Calculated properties

With DFT-PBEsol, we obtain for In<sub>4</sub>Ga<sub>3</sub>AlN<sub>8</sub> (Cm) a computed widest gap near the Fermi level of 0.551 eV and a computed gap between filled and empty levels of 0.551 eV.